{"compound": "atomic Ru adsorbed on Ru(0001) precovered with 3.9 C per nm²", "system": "1.02 nm² cell", "method": "RPBE//rev-vdW-DF2", "remark": "the same calculation in rev-vdW-DF2 missed its lab check on clean surfaces; the search may have missed a lower arrangement of the layer", "formation energy referenced to solid Ru [eV]": 1.30, "change in E_ads with respect to the pristine surface (positive = less strongly bound) [eV]": 0.07}
{"compound": "amorphous InGaZnO4 (cooled at 270 K/ps)", "system": "Zn atom (bonded to 5 O; 2.65 Å from the defect) at interstitial H (charge +1; as a hydroxyl; nearest metals Ga at 2.6 Å, Zn at 2.7 Å, In at 2.7 Å, In at 3.0 Å and In at 3.0 Å)", "method": "r²SCAN", "remark": "such values missed their lab check; a learned potential made the glass; includes a lasting rearrangement of the glass", "C_Q(⁶⁷Zn) [MHz]": 16.6, "asymmetry ηQ of the quadrupole coupling tensor": 0.85}
{"compound": "benzotriazole adsorbed on a free monolayer of MoS2", "system": "molecular adsorption, coverage 0.72 nm⁻²", "method": "RPBE-D3//r²SCAN+rVV10", "remark": "not checked against measurements", "energy of adsorption, negative when adsorption is favorable [eV]": -0.65}
{"compound": "Cu–F bond scission on electron attachment to gas-phase CuF giving Cu⁻ and neutral F", "method": "B2GP-PLYP-D3(BJ)//ωB97X-D3(BJ)", "remark": "not checked against measurements", "reaction threshold energy from thermochemistry at 0 K [eV]": 3.06}
{"compound": "gas-phase reaction GaMe3(OH2) → GaMe3 + H2O", "method": "a collision-limit estimate on r²SCAN-D4//PBE0-D3(BJ)", "remark": "not checked against measurements", "log10 of the upper-bound first-order rate constant (s⁻¹) in the high-pressure limit at 200 °C": 11.9, "log10 of the upper-bound first-order rate constant (s⁻¹) in the high-pressure limit at 300 °C": 12.6, "log10 of the upper-bound first-order rate constant (s⁻¹) in the high-pressure limit at 400 °C": 13.1}
{"compound": "m-HfO₂ (space group P21/c) with substitutional Al at 12.5% and Ce at 6.25% of cation sites plus charge-compensating vacancies at 3.12% of O sites", "system": "stress-free, Hf₂₆Al₄Ce₂O₆₂ SQS supercell, one configuration", "method": "r²SCAN+rVV10", "average Bader charge per Al atom [e]": 2.59, "average Bader charge per Hf atom [e]": 2.71, "average Bader charge per Ce atom [e]": 2.39, "average Bader charge per O atom [e]": -1.38}
{"compound": "O vacancy in amorphous In–Ga–Zn–O with a cation ratio In:Ga:Zn of 3:1:1", "system": "168-atom model no. 5, EF = E_CBM, chemical potential from ½O₂", "method": "DD-PBE0", "remark": "a learned potential made the glass; not checked against measurements; corrected for the glass's own relaxation", "E_form,min + E_mig (long-range), charge +2 [eV]": 3.68}
{"compound": "lithium- and boron-codoped wurtzite ZnO, with 25% and 25% of cation sites occupied, respectively", "system": "zero external stress, random alloy modelled by one Zn₂₄Li₁₂B₁₂O₄₈ SQS, no domain walls", "method": "r²SCAN+rVV10", "remark": "not checked against measurements", "piezoelectric stress constant e33 [C/m²]": 1.02, "piezoelectric stress constant e31 [C/m²]": -0.77, "piezoelectric stress constant e15 [C/m²]": -0.39, "effective piezoelectric stress coefficient e31,f of a clamped film [C/m²]": -1.31}
{"compound": "amorphous HfO2 with 6.7 OH per nm²", "system": "reaction O-H* + Hf(MeCp)2Me2 → O-Hf(MeCp)2Me* + CH4 (Hf(MeCp)2Me2 = dimethylbis(methylcyclopentadienyl)hafnium) at a full inhibitor layer of butanethiol (bound by BuSH + OH* → C4H9S* + H2O; 3.3 per nm²), less one molecule per cell,, 1.19 nm² cell", "method": "r²SCAN+rVV10", "remark": "one patch of a glass that a learned potential made", "H–C distance of the forming or breaking bond in the activated complex [Å]": 1.54, "Hf–O distance of the forming or breaking bond in the activated complex [Å]": 2.26, "O–H distance of the forming or breaking bond in the activated complex [Å]": 1.09, "Hf–C distance of the forming or breaking bond in the activated complex [Å]": 2.56}
{"compound": "transition state of the gas-phase reaction Hf(MeCp)2(CH3)2 + HOSiH2OSiH2OH → Hf(OSiH2OSiH2OH)(MeCp)2(CH3) + CH4", "system": "singlet path; second reactant: a molecular model of a pair of neighbouring silanols; surface modeled: silica", "method": "ωB97X-D3(BJ)", "Hf-C distance (breaking bond) [Å]": 2.52, "Mayer bond order for the Hf-C bond being cleaved": 0.74, "H-O distance (breaking bond) [Å]": 1.06, "Mayer bond order for the H-O bond being cleaved": 0.58, "d(Hf–O) of the forming bond [Å]": 2.30, "Mayer's bond order for the nascent hafnium-oxygen bond": 0.40}
{"compound": "a-SiO₂ slab with 4.1 surface OH per nm²", "system": "reaction Ru(tmm)(CO)3 → Ru(tmm)(CO)2* + CO (Ru(tmm)(CO)3 = tricarbonyl(trimethylenemethane)ruthenium) at a full inhibitor layer of trimethoxy(phenyl)silane (bound by SiPh(OMe)3 + H* → SiC8H11O2* + CH4O; 2.1 per nm²), less one molecule per cell,, 1.45 nm² slab cell, gas phase at 10 Pa", "method": "transition-state theory on HSE06-D3(BJ)//r²SCAN+rVV10", "remark": "not checked against measurements; an unconfirmed saddle; one patch of a glass that a learned potential made; the reference layer relaxed to a lower form; the slab has a lower form; with estimated vibrations", "log₁₀ of the net reaction rate per surface site (s⁻¹) at 150 °C, side reactions ignored": -13.6, "log₁₀ of the net reaction rate per surface site (s⁻¹) at 250 °C, side reactions ignored": -11.3, "log₁₀ of the net reaction rate per surface site (s⁻¹) at 350 °C, side reactions ignored": -9.8}
{"compound": "NHNH adsorbed on Ir(111)", "method": "RPBE//rev-vdW-DF2", "remark": "the same calculation in rev-vdW-DF2 missed its lab check on binding energies", "ΔG_ads (harmonic approximation, 200 °C, 10 Pa) [eV]": 0.03, "ΔG_ads (harmonic approximation, 300 °C, 10 Pa) [eV]": 0.29, "ΔG_ads (harmonic approximation, 400 °C, 10 Pa) [eV]": 0.54}
{"compound": "outward hopping of C atoms at the NiAl(110) surface with Al/Ni termination", "system": "1.4 carbon atoms per square nanometer, reaching the best surface site from the best buried site no deeper than 2.15 Å", "method": "RPBE + harmonic transition-state theory on rescaled rev-vdW-DF2 geometries and vibrations", "remark": "not checked against measurements", "log10 k (k in s⁻¹) at 200 °C": 12.8, "log10 k (k in s⁻¹) at 300 °C": 12.9, "log10 k (k in s⁻¹) at 400 °C": 12.9}
{"compound": "H₂O₂ over hydroxylated h-La₂O₃(0001) (hexagonal, 10.0 OH per nm²)", "system": "molecular adsorption, coverage 0.83 nm⁻²", "method": "HSE06-D3//r²SCAN+rVV10", "remark": "not checked against measurements; one of several forms of this termination; the surface is metastable, as it has a lower form", "energy of adsorption, negative when adsorption is favorable [eV]": -1.16}
{"compound": "an isolated pair of neutral Cl and Y atoms", "system": "lowest electronic state found, relative to the separate atoms", "method": "scalar-relativistic PBE0", "remark": "not checked against measurements", "interaction energy ΔE_int at 0.5 Å [eV]": 1248.5, "interaction energy ΔE_int at 0.6 Å [eV]": 715.4, "interaction energy ΔE_int at 0.7 Å [eV]": 447.0, "interaction energy ΔE_int at 0.8 Å [eV]": 292.0, "interaction energy ΔE_int at 0.9 Å [eV]": 192.3, "interaction energy ΔE_int at 1 Å [eV]": 126.1}
{"compound": "gaseous Zr(NH2)", "system": "name: amidozirconium", "method": "ωB97X-D3(BJ)", "remark": "a ground state's spin is unsure", "zirconium–nitrogen distance [Å]": 1.985}
{"compound": "perovskite SrTiO3 with 1 Hf for Ti in 4 formula units", "system": "(110) film clamped to the lattice of SrRuO3, space group P1, pseudocubic axes a ≤ b", "method": "LDA", "remark": "not checked against measurements; for one orientation of the dopants", "unit-cell dimension a [Å]": 3.888, "length of lattice vector b [Å]": 3.908, "c-axis length [Å]": 3.864, "Vf.u. [Å³]": 58.70, "average M–X–M angle between connected octahedra [°]": 164.9, "max. cell-angle deviation from 90° [°]": 1.0}
{"compound": "gas-phase dissociative ionization e⁻ + TiF4(OMe2) → TiF4⁺ + Me2O + 2 e⁻", "method": "ωB97M-V//ωB97X-D3(BJ)", "remark": "not checked against measurements", "reaction threshold energy from thermochemistry at 0 K [eV]": 15.02}
{"compound": "amorphous Al2O3 with 7.2 OH per nm²", "system": "(dimethylamino)dimethyl(octyl)silane adsorbed, 2.22 nm² cell", "method": "transition-state theory on ωB97M-V//r²SCAN+rVV10", "remark": "not checked against measurements; crowded by its periodic images; one patch of a glass that a learned potential made; the slab has a lower form", "kB T² d ln k_des/dT for molecular desorption at 250 °C [eV]": 1.80, "lg(k_des/s⁻¹), molecular desorption, T = 150 °C": 1.2, "lg(k_des/s⁻¹), molecular desorption, T = 250 °C": 5.3, "lg(k_des/s⁻¹), molecular desorption, T = 350 °C": 8.0, "lg(k_des/s⁻¹), molecular desorption, T = 450 °C": 10.0}
{"compound": "the gas-phase reaction HiPr-amd → CH3CH(CH3)NC(CH3)NC(CH3)CH3 + H2", "system": "HiPr-amd: N,N'-diisopropylacetamidine", "method": "ωB97M(2)//PBE0-D3(BJ)", "remark": "not checked against measurements", "298 K enthalpy of reaction [kJ/mol]": 102.6}
{"compound": "amorphous Si₃N₄ with surface densities of 4.3 NH₂ and 4.3 NH per nm²", "system": "(dimethylamino)dimethyl(3,3,3-trifluoropropyl)silane adsorbed, 1.16 nm² periodic slab model", "method": "transition-state theory on ωB97M-V//r²SCAN+rVV10", "remark": "not checked against measurements; one patch of a glass that a learned potential made; the slab has a lower form", "kB T² d ln k_des/dT for molecular desorption at 250 °C [eV]": 0.85, "lg(k_des/s⁻¹), molecular desorption, T = 150 °C": 8.6, "lg(k_des/s⁻¹), molecular desorption, T = 250 °C": 10.5, "lg(k_des/s⁻¹), molecular desorption, T = 350 °C": 11.8, "lg(k_des/s⁻¹), molecular desorption, T = 450 °C": 12.8}
{"compound": "Si(100)-(2×1), with one H on each dimer atom", "system": "etch step (*Si)2(*SiH)Si(OH) + HF(g) → (*Si)2SiF(OH) + *SiH2 (HF breaking the Si-Si dimer bond), 1.18 nm² cell", "method": "RPBE//r²SCAN+rVV10", "remark": "r2SCAN+rVV10 missed its lab check on barriers", "Ea from the adsorbed state [eV]": 1.58, "energy of the transition state relative to the isolated reactants [eV]": 1.39, "energy barrier for the back reaction [eV]": 2.32}
{"compound": "Ti on B's site in free-standing monolayer h-BN", "method": "HSE06", "remark": "the conduction band edge is a weakly bound state; such values missed their lab check", "donor ionization energy (1+/0) [eV]": 4.17, "(0/1−) acceptor level below the conduction band [eV]": 0.65}
{"compound": "rutile SnO₂", "space_group": "P4₂/mnm, No. 136", "system": "point defect Ga_Sn, charge +1, spin 1, about C2v symmetry", "method": "DD-PBE0 on HSE06 geometries", "total gallium spin population [electrons]": -0.01, "total oxygen spin population [electrons]": 2.04, "total tin spin population [electrons]": -0.03}